H2O(ads) → OH(ads) + H(ads) on acetylacetonate-covered Mo(110) (2.3 ligands/nm²), 1.75 nm² cell, acac: acetylacetonate | r²SCAN+rVV10//rev-vdW-DF2 (remark: the same calculation in rev-vdW-DF2 missed its lab check on clean surfaces' barriers; the layer rearranges into a lower form than its reference; the layer has a lower arrangement that the search missed; the barrier may be too high, as the path starts above the reactants' lowest state) | reverse activation barrier from the separately adsorbed products: 1.90 eV